DFT results

transition-state theory on optB88-vdW//r2SCAN+rVV10 (no better than guessing on published processes) predicts that the initial uptake of tricarbonyl(trimethylenemethane)ruthenium after the inhibitor aniline (100 Pa; a layer with a one-molecule gap in each cell wherever it stays) on bare Ru(0001) versus amorphous Al2O3 with 7.2 OH per nm² (precursor at 10 Pa) (remark: r2SCAN+rVV10 missed its lab check on sticking probabilities; first steps on ideal surfaces, not a film's selectivity; one patch of a glass that a learned potential made; the limits are for a further step that takes 1 s or no time; the slab has a lower form; this approach missed its lab check on selectivity; uptake on Ru(0001) may be too high) has a lower estimate of log10 of the relative uptake rate, Ru(0001) vs. Al$_{2}$O$_{3}$, at T = 150 °C of 6.6 and an upper estimate of log10 of the uptake rate on Ru(0001) relative to Al$_{2}$O$_{3}$ at 150 °C of 9.9.